Task: estimate the CHGNet 0.3.0 (machine-learned potential) result for InGa<sub>3</sub>PAs<sub>3</sub> [R3m] (+3% axial strain in the [1-100] direction) (remark: without LO-TO splitting).
Answer: highest Γ-point phonon frequency 223 cm^-1

Q: What does r²SCAN give for CaMgSe<sub>2</sub> [R-3m] (remark: without LO-TO splitting)?
A: The highest Γ-point phonon frequency is 290 cm^-1.

Task: estimate the LDA result for Cd2SnGeAs4 [I-4] (remark: without LO-TO splitting).
Answer: highest Γ-point phonon frequency 254 cm^-1

Q: What does HSE06 give for δ-AuSn [P63/mmc] (-2.4% biaxial strain in the (0001) plane) (remark: without LO-TO splitting)?
A: The highest Γ-point phonon frequency is 144 cm^-1.

Task: estimate the r²SCAN result for ordered Cs<sub>0.5</sub>Rb<sub>0.5</sub>H [R3m] (remark: without LO-TO splitting).
Answer: highest Γ-point phonon frequency 740 cm^-1

Q: What does r²SCAN give for Ag<sub>2</sub>HgHfSTe<sub>3</sub> [Cm] (remark: without LO-TO splitting)?
A: The highest Γ-point phonon frequency is 357 cm^-1.

Q: What does HSE06+D3(BJ) give for ordered InSe<sub>0.75</sub>S<sub>0.25</sub> [R3m] (remark: without LO-TO splitting)?
A: The highest Γ-point phonon frequency is 277 cm^-1.

Q: What does r²SCAN give for Si<sub>3</sub>Ge<sub>2</sub>Sn [I-4m2] (under 3 GPa) (remark: without LO-TO splitting)?
A: The highest Γ-point phonon frequency is 479 cm^-1.

Task: estimate the PBEsol result for BeCd<sub>3</sub>STe<sub>3</sub> [P3m1] (remark: without LO-TO splitting).
Answer: highest Γ-point phonon frequency 483 cm^-1

Q: What does PET-OMAD-S (machine-learned potential) give for Sc2S2Se [Immm] (remark: without LO-TO splitting)?
A: The highest Γ-point phonon frequency is 319 cm^-1.

Q: What does BEEF-vdW give for In<sub>2</sub>NP [P3m1] (remark: without LO-TO splitting)?
A: The highest Γ-point phonon frequency is 499 cm^-1.

Task: estimate the r²SCAN result for Rb<sub>2</sub>AuBr [R3m] (remark: without LO-TO splitting).
Answer: highest Γ-point phonon frequency 96 cm^-1